Computed values

ZnSiSb2 (R3m), (11-20) surface, 4.3 Å film; PBE; surface energy γ 0.33 J/m^2
Ti₃Mo₃Al₁₁Ga (No. 8), middle one of the dopant pairs; PBEsol (remark: doubtful: the cells may differ in a second way, such as a distortion that only some of them made, so their differences needn't come from the stated change); mean density of states in a window of roughly ±0.4 eV centred on E_F 0.604 states/eV per atom